Simulation summary

| Formula | Symmetry | Functional | Distance between the nearest cerium and fluorine atoms [Å] | Distance between the nearest strontium and fluorine atoms [Å] |
|---|---|---|---|---|
| Sr2CeF8 | I-42m | DFT (r2SCAN) | 2.16 | 2.35 |